{"compound": "Fe14AlSi", "space_group": "Cmmm", "method": "PBEsol", "formation energy [eV per atom]": -0.1}